Computed values

monoclinic Al3GaO6 [Cm, #8] by DFT (PBE) => volume 10 Å³ per atom
monoclinic O5SnW [Cm, #8], at 2.5 GPa by DFT (PBEsol) => volume 12 Å³ per atom